{"formula": "bixbyite In₂O₃", "case": "Tc-on-In substitution, charge +1, spin 3/2, on the In site with 6 O at a mean 2.18 Å, about S6 symmetry, nucleus: In with 6 O at 2.12 to 2.22 Å, 3.84 Å from the atom with the most spin, mean of 6 alike", "xc": "HSE06 hybrid DFT", "remark": "the isotropic part lacks core polarization", "smallest-magnitude principal component of the indium-115 hyperfine interaction [MHz]": 14.0, "principal ¹¹⁵In hyperfine coupling constant of intermediate magnitude [MHz]": 14.1, "largest-magnitude principal value of the ¹¹⁵In hyperfine tensor [MHz]": 16.2}